## RhSc₂Si₂ (P4/mbm)
r2SCAN results
imaginary part of the interband dielectric function at 3 eV: 12
imaginary part of the interband dielectric function at 5 eV: 9.7

## Ba2LaAlTe5 (Cmc21)
r2SCAN+rVV10 shifted to the HSE06 gap results
long-wavelength limit of the optical refractive index n∞: 2.62
ε∞: 6.89
refractive index at a wavelength of 589 nm: 2.93
optical birefringence (λ → ∞): 0.056
Δn at 589 nm: 0.169
photon energy at which the direct absorption coefficient reaches 1 μm⁻¹: 1.92 eV

## Cs₂GeBr₅F (I4mm)
r2SCAN+rVV10 results
formation energy: -1.57 eV atom⁻¹

## Lu2Si2O7 (P-1)
r2SCAN results
electron effective mass: 0.49 m_0

## SnHfCaSrO₆ (F-43m)
r2SCAN results
nearest-neighbour Sn–O distance: 2.02 Å
nearest-neighbour Hf–O distance: 2.04 Å
nearest-neighbour Ca–O distance: 2.88 Å
nearest-neighbour Sr–O distance: 2.88 Å

## NbCoBaO₅ (C2/c)
r2SCAN+U results
electron mass 14° off the a-axis: 10 m_0
effective mass of electrons at an angle of 14° to the normal of the ab plane: 18 m_0
electron effective mass along b: 24 m_0

## CrVB₃ (Cmcm)
r2SCAN results
B0: 259 GPa

## CuSmOTe (P4/nmm)
r2SCAN shifted to the HSE06 gap results
refractive index at 589 nm (E ⊥ c): 3.08
refractive index for 589 nm light polarised parallel to the c-axis: 3.00